Calculated properties

[DFT-r2SCAN] Pd₂La₂O₇ (Fd-3m), for T = 300 K: frequency below which phonons contribute 50% of κL in 100 nm grains = 91 1/cm, frequency below which phonons contribute 90% of κL in 100 nm grains = 248 1/cm
[r²SCAN+U and HSE06] CrAsO4 (Imma): optical dielectric constant = 3.41, ionic dielectric constant ε_ion = 3.63, index of refraction (n) = 1.85, optical anisotropy Δn = 0.099, R (below Eg) = 0.089, electronic polarisability = 8.16 Å³ per formula unit
[r²SCAN + SOC] AlIn₂AsSe₃ (Cm) (remark: The undoped crystal's own electrons and holes change the coefficient by 10 μV/K or more up to 10¹⁸ per cm³ at 900 K, and the second set's often at heavier doping and lower temperature too. Those values hang on the gap, and on giving electrons and holes the same relaxation time. r2SCAN usually makes a gap too narrow. HSE06 gives these bands a gap of 1.36 eV): intrinsic carrier concentration at 600 K = 4.5e+15 cm⁻³, intrinsic carrier concentration at 900 K = 1.7e+17 cm⁻³
[HSE06 + SOC] ZrGeF₆ (P2/c), positive charge carriers (holes): thermoelectric power at 300 K and a carrier density of 1e+18 cm⁻³ = 628 μV/K, thermoelectric power at 300 K and a carrier density of 1e+19 cm⁻³ = 431 μV/K, thermoelectric power at 300 K and a carrier density of 1e+20 cm⁻³ = 245 μV/K, thermoelectric power at 300 K and a carrier density of 1e+21 cm⁻³ = 108 μV/K